DFT results

| Crystal | Symmetry | Theory | Remark | Formation energy [eV/atom] |
|---|---|---|---|---|
| ordered KInSi1.5Ge0.5O6 | No. 1 | HSE06 | - | -2.29 |
| CoPtFe | No. 44 | LDA | doubtful: it includes the strain energy of another functional's geometry | -0.03 |
| NaSrAs | F-43m | PBEsol+D3 | - | -0.87 |
| CrRh3 | No. 221 | PET-OMat-S (machine-learned potential) | - | -0.12 |
| La2Rh | No. 225 | optB88-vdW | - | -0.48 |
| NaYSeTe | No. 24 | GGA-PBEsol | - | -1.24 |
| BaCuSnGe2 | No. 107 | WC | doubtful: it includes the strain energy of another functional's geometry | -0.42 |
| MgTiCu2 | No. 123 | HSE06 | doubtful: it includes the strain energy of another functional's geometry | -0.06 |